DFT results

Q: What does r²SCAN give for TiTaPt₂ in #123?
A: The absorption of a small sphere in water (400 to 700 nm) is 14 μm²/μm³ and the absorption of a small sphere in water (700 to 1350 nm) is 4.6 μm²/μm³.

Task: estimate the r²SCAN result for Sr₂Ir₃CuSn₄ in #115.
Answer: absorption of a small sphere in water (400 to 700 nm) 27 μm²/μm³ and absorption of a small sphere in water (700 to 1350 nm) 5.6 μm²/μm³

Q: What does r²SCAN+rVV10 give for RbZnSbTe3 in Cmcm?
A: The absorption of a small sphere in water (400 to 700 nm) is 11 μm²/μm³ and the absorption of a small sphere in water (700 to 1350 nm) is 2.1 μm²/μm³.

Task: estimate the r²SCAN result for MgPdAs in #129.
Answer: absorption of a small sphere in water (400 to 700 nm) 15 μm²/μm³ and absorption of a small sphere in water (700 to 1350 nm) 14 μm²/μm³